DFT results

ZB gallium(III) arsenide, O_As–O_As pair, +2 charge state, C_2v configuration by DFT (r2SCAN) → ⟨d(O–Ga)⟩ (other O of the defect pair, 3 neighbors, 64-site cell, 1 k-point) 2.011 Å, average distance between one of the two defect O atoms and 3 neighboring Ga atoms (64-site supercell, single k-point) 2.011 Å, total spin magnetic moment 0 μB